Compound & Case & Method & Remark & Result \\
\hline
transition state of the gas-phase insertion Pt(CH3)3Cp + SiF2 → Pt(SiF2CH3)(CH3)2Cp & singlet pathway & ωB97X-D3(BJ) & spin-contaminated & r(Pt–C) for the bond being broken 2.23 Å; order of the breaking platinum-carbon bond from Mayer analysis 0.62; d(Pt–Si) of the forming bond 2.23 Å; Mayer bond order (MBO) of the Pt–Si bond being formed 1.06; d(Si–C) of the forming bond 2.43 Å; Mayer bond order (MBO) of the Si–C bond being formed 0.40 \\
a-SiO$_{2}$ (4.1 OH/nm²) & reaction O-H* + O-Sn(iPr)(NMe2)2* → (O)2Sn(iPr)(NMe2)* + HNMe2 (later ligand exchange; following O-H* + Sn(iPr)(NMe2)3 → O-Sn(iPr)(NMe2)2* + HNMe2; the grafted Sn is bonded to one O of the surface), slab area 1.45 nm² per cell & r2SCAN+rVV10 & not checked against measurements; one patch of a glass that a learned potential made & ΔE (reaction, separated products, best site found) 0.33 eV \\